Calculations on a Zn atom (bonded to 3 O at 1.84 to 1.98 Å) in InGaZnO₄ in a low-density amorphous state at 4.75 g/cm³ (no defects, quench #5) with r2SCAN with semicore states (remark: such values missed their lab check; a learned potential made the glass) yield a nuclear quadrupole coupling constant C_Q of ⁶⁷Zn of 50.4 MHz.
With r2SCAN+rVV10, we obtain for the ligand transfer O* + NbF5 → O-NbF4* + F*, which hands F to a top Mg atom (originally bonded to 5 O) on clean (100) surface of MgO (cell area 1.41 nm²) (remark: not checked against measurements; other bonds change too) a best-site reaction energy, ΔEr, with the separated reactants as the zero of energy of -4.08 eV.
With HSE06, we obtain for Nb incorporated on the Si sublattice in sinoite (disilicon dinitride oxide) (chemical potentials referenced to the elemental phases) (remark: a hybrid suits this metal reservoir poorly; not checked against measurements) a defect formation energy at the valence band maximum (q = -3) of 19.61 eV.
Calculations on a C atom (in C6H18HfMgN3O; bonded to 3 H and N; one of 6 alike) of the adsorbed product of the step Mg-O-H* + Hf(NMe2)4 → Mg-O-Hf(NMe2)3* + HNMe2 (earlier: MgCp2 binds at O-H and loses Cp as CpH, then H2O replaces the grafted group's Cp with OH, releasing CpH) on SiO₂(101) (α-cristobalite, single SiOH: 4.9 nm⁻²) (coverage 0.61 × 10¹⁴ cm⁻²) with HSE06 ΔSCF on r2SCAN+rVV10 geometries (remark: its lab check passed, but had no case like this; the product may have lower forms) yield a C 1s core ionization energy (relative to the vacuum level of the surface with no adsorbate, calibrated using one experimental peak) of 291.48 eV.
Calculations on a Zn atom (neighbours O at 1.92, 2.00 and 2.12 Å; H at 1.63 Å; nearest metal Ga at 2.93 Å; 1.64 Å from the defect) at an O vacancy holding one H (charge -1; as H on metal; the missing O was bonded to 1 In, 1 Ga and 2 Zn; nearest metals Zn at 1.6 Å, In at 1.6 Å, Zn at 2.1 Å, Zn at 2.4 Å and Ga at 2.9 Å) in amorphous multicomponent oxide with In, Ga and Zn cations in a mole ratio of 1:1:4 with LAK ΔSCF on r2SCAN geometries (remark: not checked against measurements; a learned potential made the glass; it may ionize in a larger cell; metals trap two of the electrons, and in HSE06 such forms are almost never as stable as charge +1; without the cell's charged background, about 0.2 eV higher per unit of positive charge) yield a core-electron binding energy shift ΔCEBE of Zn 2p from the Zn mean in the defect-free film of 0.62 eV.
With transition-state theory on rev-vdW-DF2//r2SCAN+rVV10, we obtain for (dimethylamino)dimethyl(octyl)silane adsorbed on bare ruthenium(0001) (at a gas pressure of 10 Pa, in a 1.57 nm² simulation cell) (remark: this method missed its lab check on desorption; crowded by its periodic images) a log10 of the equilibrium fractional coverage by the intact molecule at 250 °C, ignoring reactions of 0.0.
With RPBE//rev-vdW-DF2, we obtain for SiH₂I₂* dissociation to SiHI₂* + H* over Si-precovered, Si-terminated tetragonal MoSi₂(112) (16.9 adatoms/nm²) (A = 1.24 nm²) (remark: the layer has a lower arrangement that the search missed; the surface itself rearranges; counts from the reactant's rearranged layer; a lower path, on which other bonds change too, may exist; the clean surface was searched harder than the layer) a change in apparent activation energy relative to the clean surface, both measured from the gas phase of 0.18 eV.
With r2SCAN+rVV10, we obtain for anatase TiO2 (stress-free, space group I41/amd, the ideal anatase cell's axes a ≤ b) (remark: this method missed its lab check) a frequency of the a-polarised soft phonon of 239 1/cm, a frequency of the soft mode polarized along b of 239 1/cm, a soft-mode wavenumber along c of 340 1/cm, a ratio of the soft-mode dielectric strength to the ionic permittivity along a of 0.82, a relative weight of the soft mode in the phonon part of the permittivity (E ∥ b) of 0.82 and a c-axis soft-mode contribution normalized to the c-axis ionic dielectric constant of 1.
Calculations on F on O's site next to a vacancy of O in monoclinic ZrO2 (P21/c) (charge 0, spin 1/2, on the O site with 4 Zr at a mean 2.21 Å and the O site with 3 Zr at a mean 2.09 Å, about C1 symmetry, nucleus: Zr with 7 O at 2.04 to 2.29 Å, 5.81 Å from the atom with the most spin) with HSE06 (remark: hardly checked against measurements for such a metal; much of the isotropic part may be the PAW potential's error; the isotropic part is numerically unsure by about 3 MHz; the orbital term is left out, and may be large; the isotropic part lacks core polarization) yield an A(⁹¹Zr) principal value (smallest in magnitude) of -7.84 MHz, an A(⁹¹Zr) principal value (middle in magnitude) of -8.90 MHz and a largest-magnitude principal value of the ⁹¹Zr hyperfine tensor of -9.54 MHz.
Calculations on the aqueous cleavage of the Si-C bond of Si(OH)3-CH2SiH3 (a cluster model of SiC or SiCO) by HF2⁻ (4 further explicit waters, etchant at 1 mol/L, associative path) with ωB97M-V/SMD//B3LYP-D4 (remark: this method missed its lab check) yield an in vacuo electronic energy contribution to the free energy of activation at 25 °C of -7.8 kJ/mol, a continuum solvation contribution to the Gibbs energy of activation at 25 °C of 95.5 kJ/mol, a contribution of the zero-point energy change to the free energy of activation at 25 °C of 1.4 kJ/mol, a ΔH‡_thermal (25 °C, excl. ZPE) of -1.5 kJ/mol and an entropic component of the activation free energy (−TΔS, 25 °C) of 55.3 kJ/mol.
With HSE06 ΔSCF on r2SCAN geometries, we obtain for F on O's site next to Zn on Al's site in alpha-Al2O3 (R-3c) (charge 0, atom: F with 3 Al at 1.89 to 2.15 Å and 1 Zn at 2.36 Å, part of the defect) (remark: such values missed their lab check, which had only other elements) a F 1s core-level binding energy shift relative to substitutional F on the O site in charge state +1 of -0.72 eV.
Calculations on an O atom (bonded to 3 In and 1 Zn at 2.12 to 2.25 Å) in amorphous In-Ga-Zn oxide (In:Ga:Zn = 2:2:1) (defect-free, quenched sample 8) with LAK on r2SCAN geometries (remark: such values missed their lab check; a learned potential made the glass) yield a C_Q(¹⁷O) of 2.27 MHz.
With PBE0-D3(BJ)/SMD//B3LYP-D4, we obtain for the aqueous cleavage of the Ga-P bond of Ga(OH)2(H2O)-PH2 (a cluster model of GaP) by HBr (3 further explicit waters, etchant at 1 mol/L, its parts already together, a path on which the metal first binds the new group) (remark: this method missed its lab check; the metal has fewer neighbors than in many solids, so may react far more easily than its film; the metal may hold too few waters; ωB97M-V's barriers on metals are below measured ones) an activation free energy at 25 °C (largest rise from the reactants or any earlier minimum) of 60.7 kJ/mol and a base-10 logarithm of the per-bond Eyring rate in s⁻¹ at 25 °C and a pre-associated etchant concentration of 1 mol L⁻¹ of 2.2.
With rev-vdW-DF2, we obtain for Ru(C₆H₆)* on mixed Ru/Si-terminated RuSi(110) (CsCl structure) a smallest bond length between Ru of the adsorbate and Si of the surface of 2.37 Å, a nearest-neighbour distance from adsorbate Ru to surface Ru of 2.87 Å, a longest Ru-C bond length in the adsorbate of 2.26 Å and a maximum C-C bond length within the adsorbate of 1.43 Å.
With r2SCAN, we obtain for a Zn atom (bonded to 3 O; 3.98 Å from the defect) at interstitial H (charge -1; as a hydroxyl; nearest metals Zn at 2.4 Å, Ga at 2.5 Å, Zn at 2.6 Å, Ga at 2.7 Å and Zn at 2.7 Å) in amorphous multicomponent oxide with In, Ga and Zn cations in a mole ratio of 1:2:1 (remark: such values missed their lab check; a learned potential made the glass; it may ionize in a larger cell; metals trap two of the electrons, and in HSE06 such forms are almost never as stable as charge +1) a nuclear quadrupole coupling constant C_Q of ⁶⁷Zn of 50.8 MHz and a quadrupolar asymmetry parameter ηQ of 0.47.
Calculations on the gas-phase reaction Pt(EtCp)2 → Pt(EtCp) + EtCp with PBE0-D3(BJ) (remark: not checked against measurements) yield a reaction enthalpy for bond cleavage at 298 K of 321.5 kJ/mol and a reaction entropy at 298 K and 1 bar of 224 J/(mol K).